Simulation summary

We ran r²SCAN on Ga3CoPr8 (#186) and found that its praseodymium 5d occupation number per atom is 2.2, its centre of gravity of the occupied Pr 5d states with respect to the Fermi energy is -1.51 eV, its cobalt 3d occupation number per atom is 7.8, its centre of gravity of the occupied Co 3d states with respect to the Fermi energy is -1.95 eV, its gallium 4s occupation number per atom is 1.2 and its centre of gravity of the occupied Ga 4s states with respect to the Fermi energy is -6.05 eV.

When Y2Au3Zn4Al (P-4m2) is calculated with r²SCAN, the yttrium 4d occupation number per atom is 2.3, the centre of gravity of the occupied Y 4d states with respect to the Fermi energy is -2.42 eV, the gold 5d occupation number per atom is 9.7, the centre of gravity of the occupied Au 5d states with respect to the Fermi energy is -5.21 eV, the zinc 3d occupation number per atom is 10 and the centre of gravity of the occupied Zn 3d states with respect to the Fermi energy is -7.59 eV.